Calculated properties

| crystal | symmetry | method | remark | BN–BP mixing energy (Fmm2 endmembers as reference) [meV per atom] |
|---|---|---|---|---|
| B<sub>4</sub>PN<sub>3</sub> | Imm2 | HSE06 | doubtful: it includes the strain energy of another functional's geometry | 312.6 |